First-principles data

With MS-PBEl, we obtain for TiTe2 (P63mc) a mean density of states in a window of roughly ±0.2 eV centred on E_F of 0.428 states/eV per atom.
Calculations on YCuO3 (R-3c) with MS-B86bl yield a mean density of states in a window of roughly ±0.2 eV centred on E_F of 0.241 states/eV per atom.
Calculations on Ti2MoAl3 (Cmmm) with vdW-DF-cx yield a mean density of states in a window of roughly ±0.2 eV centred on E_F of 0.685 states/eV per atom.
With WC, we obtain for HfNiAl (P-62m) a mean density of states in a window of roughly ±0.2 eV centred on E_F of 0.415 states/eV per atom.